Computed values

Formula & Symmetry & Case & Functional & Remark & Lattice thermal conductivity κL at 200 K [W/m-K] & Lattice thermal conductivity κL at 400 K [W/m-K] & Lattice thermal conductivity κL at 600 K [W/m-K] \\
\hline
4H-carborundum & P63mc & Zn_{C} center, 4H polytype, hexagonal (h) C site, charge +1, 3 unpaired electrons, no free-carrier scattering, 1e20 defects/cm³, averaged over directions & HSE06 (partly with r²SCAN force constants) + T-matrix and Boltzmann transport & the same calculation in r2SCAN missed its lab check on dopants that give free carriers; the defect's scattering is probably a little low; leaves out scattering by the defect's spin or reorientation; from a small supercell, whose images affect the defect strongly & 270 & 133 & 93.2 \\